B19 TiPd (Pmma)
functional: r²SCAN
E_form: -0.55 eV/atom

orthorhombic intermetallic AgNi₂Sn (Pmm2)
functional: DFT-LDA
remark: doubtful: it includes the strain energy of another functional's geometry
E_form: -0.02 eV/atom

hexagonal YHgCr₃O₈ (yttrium mercury chromium oxide) (P6₃mc)
functional: PBE+U
E_form: -2.22 eV/atom

orthorhombic intermetallic CoPtFe₂ (Pmmm)
functional: GGA-PBEsol
E_form: -0.06 eV/atom

hexagonal PbSnSb₂ (lead tin antimonide) (P-6m2)
functional: DFT-LDA
E_form: 0.12 eV/atom

tetragonal V₂O₂Se (I4/mmm)
functional: PW91
remark: doubtful: it includes the strain energy of another functional's geometry
E_form: -1.53 eV/atom

CsRbMnHgF6 (P4/nmm)
functional: GGA-PBEsol
E_form: -2.37 eV/atom

Sr2SnHfO6 (P4/mmm)
functional: GGA-PBEsol
E_form: -2.90 eV/atom